Simulation summary

When AlLi$_{2}$O$_{2}$F [No. 164] is calculated with DSH, the computed energy gap is 11.00 eV.
We ran HSE06 on WV [No. 227] (-0.75% equibiaxial strain in (111)) and found that its computed energy gap is 0.00 eV.
We ran r2SCAN on La6Sc2SO [Fm-3m] and found that its computed energy gap is 0.00 eV.
We ran optB86b-vdW on YLaMg [No. 107] and found that its computed energy gap is 0.00 eV.